[r²SCAN+rVV10] Sr₂CuAlO₄ (Fmm2): formation enthalpy = -2.56 eV per atom
[r²SCAN+U] Li₂VF₅ (C2/c): formation enthalpy = -3.20 eV per atom